Computed values

| crystal | space group | case | theory | remark | result |
|---|---|---|---|---|---|
| InN:Se (P6_3mc, N_Se = 8.9×10²⁰ cm⁻³, substitutional on 2.78% of the N sublattice) | - | r2SCAN cell size and shape kept as before doping, periodically spaced neutral dopants, local point group 3m | r²SCAN | not checked against measurements | average bond length around Se 2.554 Å; smallest interatomic separation between Se and its nearest neighbors (NN) 2.544 Å; length of the longest bond between selenium and its nearest neighbours 2.584 Å; off-centre displacement of selenium 0.07 Å; mean NN distance dNN of the replaced atom (undoped host) 2.163 Å |
| polar Pca2_1 Hf0.5Zr0.5O2(001) slab between the O faces of two RuO2(100) electrodes shorted together | - | 8 cation planes thick, ordered alloy, rutile RuO2 strained to fit the film, abrupt single-domain model, polarization counted from cubic fluorite, with 1/2 O added for each outermost cation at its top interface, at the bottom electrode | TASK on r2SCAN+rVV10 geometries | the same calculation in r2SCAN+rVV10 missed its lab check; sensitive to spin; includes any change in the interface's bonding | ΔφBn on switching P from pointing toward the electrode to pointing away from it 1.56 eV |
| the aqueous equilibrium [Zr(OH)4(H2O)2] + C7H6O3 ⇌ [Zr(C7H5O3)(OH)3(H2O)2] + H2O | - | ligand, in any protonation state: salicylate | r2SCAN-D4/SMD//B3LYP-D4 with no outer waters | not checked against measurements, and ωB97M-V/SMD's mean absolute error on binding constants is 9.3 log units | log10(Keq) at T = 25 °C 6.6 |
| α-Al2O3 | No. 167 | Sc_Al, charge -1, spin 1/2, about C1 symmetry, nucleus: Al with 6 O at 1.84 to 2.00 Å, 2.85 Å from the atom with the most spin | DD-PBE0 on HSE06 geometries | - | e²qQ/h of ²⁷Al 2.46 MHz; local spin population from Voronoi analysis 0.002 electrons |
| aqueous reaction between Si(OH)2(CH3)(OSi(OH)3) and H2O2 yielding Si(OH)2(CH3)(OOH) plus Si(OH)4 | - | 1 molar in pure water, molecules treated as undissociated, explicit solvent omitted | PBE0-D3(BJ)/SMD//B3LYP-D4 | checked against only a few measurements | reaction free energy at 25 °C 27.1 kJ/mol |
| hexagonal Ti3SiC2 | No. 194 | zinc diffusing by the vacancy mechanism, substituting for Si, as a complex with a vacant Si site | r²SCAN | - | Bader charge on Zn at the saddle point -0.85 e; Zn magnetic moment at the saddle point 0 Bohr magnetons; defect relaxation volume in the saddle-point configuration 4.0 Å^3; shortest Zn-Si interatomic distance at the saddle point 2.40 Å; shortest Zn-Ti interatomic distance at the saddle point 2.51 Å |
| interstitial C at the asymmetric 35.4° grain boundary (1 -4 1)/(-11 -4 5) (Σ27) in fcc Ir | - | site ranked 134 of 148 from the most stable by a learned potential, 1.06 solute atoms per nm² | r²SCAN | not checked against measurements | ΔE_seg (reference: solute at its most stable site in bulk Ir, negative = favourable) 0.21 eV |
| single Au adatom on 1.5% biaxially tensile-strained Ni(111) | - | - | RPBE | the same calculation in r2SCAN+rVV10 missed its lab check on metal adatoms | adsorption energy relative to the free atom (negative = bound) -2.576 eV |
| a Si dangling bond (backed by three C) near the interface of nitrided SiO2 on the polar faces of 4H-SiC | - | 0.7 Å into the 4H-SiC from interface 1, the Si face, (0001), of 4H-SiC against nitrided SiO2, total charge 0, reaction: Si-H + HCl → Si-Cl + H2 | HISS | one path at one site in one model; the products have a lower arrangement; not checked against measurements | final-state energy relative to the isolated neutral passivated site and gas-phase HCl 1.45 eV |
| O*-assisted conversion of Rh(hfac)* to Rh(CF3C(O)CC(CF3)O)* + OH* on rhodium(100) | - | hfac: hexafluoroacetylacetonate | harmonic transition-state theory on rev-vdW-DF2 | this method missed its lab check on barriers; a bond is so stretched that an adsorbate may be little more than its pieces; a ligand is bound by another atom than usual; the barrier may be too low, as DFT didn't follow the whole path | log10 of the backward rate constant in site⁻¹ s⁻¹ at 300 °C and unit coverages 1.4 |
| dissociation of adsorbed SiH3Cl into adsorbed SiH2Cl and adsorbed H on the Si-terminated (011) surface of PtSi (b < a < c setting) precovered with 6.3 Cl per nm² | - | 1.58 nm² of surface per periodic cell | r2SCAN+rVV10//rev-vdW-DF2 | the same calculation in rev-vdW-DF2 missed its lab check on clean surfaces' barriers; the clean surface was searched harder than the layer; it binds differently on the clean surface | transition-state energy relative to that on the clean surface, both referenced to the gas phase 0.49 eV |
| diamond (space group Fd-3m) doped with 3.12 at.% substitutional germanium on carbon sites (5.5×10²¹ atoms/cm³) | - | neutral dopants in a periodic supercell, undoped r2SCAN lattice parameters, without SOC | r²SCAN | not checked against measurements | change in VBM energy due to doping, with the host atom cores as reference 0.345 eV; Bloch character retained by the valence band edge 85 %; VBM weight on Ge 9.0 %; ΔEC on doping (host-core aligned) 0.002 eV; unfolded spectral weight of the conduction band minimum 93 %; fraction of the conduction band edge state on germanium 7.7 % |
| AB-type thermal ALD of IrSi (A = IrCl3, B = SiH2I2) on Si-terminated IrSi(011) (cell axes b < a < c) | - | doses: 10 Pa for 2 s then 100 Pa for 10 s, with 5 s purges | a mean-field microkinetic model on RPBE//rev-vdW-DF2 (worse than guessing on published processes) | this model missed its lab check; growth from the precursor alone may be false; some by-products' volatility is assumed; saturation is unsure, as dense layers rebuild the surface; unlimited, CVD-like growth from an endless supply of gas, off the film's composition | net per-cycle Si growth at 200 °C 0.084 atoms/nm² |
| a-GaZnO (Ga:Zn = 1:5) | - | Zn atom (bonded to 4 O; 3.56 Å from the defect) at an O vacancy with one H 2.4 Å away (charge -1; as H on metal; the missing O was bonded to 4 Zn; the metals nearest to the vacant site are Zn at 1.6 Å, Zn at 1.6 Å, Zn at 1.8 Å, Zn at 2.3 Å and Zn at 3.2 Å) | HSE06 on r2SCAN geometries | such values missed their lab check; a learned potential made the glass; the structure isn't a minimum in HSE06; it may ionize in a larger cell; metals trap two of the electrons, and in HSE06 such forms are almost never as stable as charge +1 | C_Q(⁶⁷Zn) 28.1 MHz |
| amorphous MgSiO3 | - | one Ar atom, at one cell's bottleneck, in a ring of 2 Mg, 4 Si and 6 O atoms, centred 1.75 Å from the nearest atom of the undisturbed glass, closest contact Ar to O 2.41 Å | rev-vdW-DF2 on r2SCAN+rVV10 geometries | not checked against measurements; a learned potential made the glass | gas permeation barrier, taken as the maximum insertion energy along the easiest path through the glass with respect to the free gas 3.56 eV; diffusion activation energy ED (maximum along the most favourable pathway through the glass, measured from the most stable site) 2.69 eV |
| stibnite Sb2S3 | No. 62 | Ti_i | HSE06 | the guest may have taken a host atom's site; this charge state isn't settled | shortest Ti–S bond length, q = 0 2.26 Å; shortest Ti–S bond length, q = -2 2.25 Å |